{"formula": "2H-MoSe2", "case": "Sc atom occupying a Mo lattice site", "xc": "HSE", "remark": "less sure for a partly filled d or f shell; a charge may not be stable; not checked against measurements", "transition level above valence band (-2/-3) [eV]": 1.41, "transition level below conduction band (-2/-3) [eV]": 0.00}
{"formula": "(2×1) reconstruction of clean Si(001)", "case": "band of the twist of GeH2 bonded to two Ge (one mode per cell) at the reacting site after the step Ge2H6(g) → Ge2H5* + H* (at the two atoms of one dimer (bare Si and bare Ge)), lateral cell size 2.4 nm²", "xc": "GGA-PBEsol", "remark": "not checked against measurements; the product may have lower forms; rough, from few k-points", "infrared intensity (per cell, summed over both in-plane directions) [km/mol]": 7.2}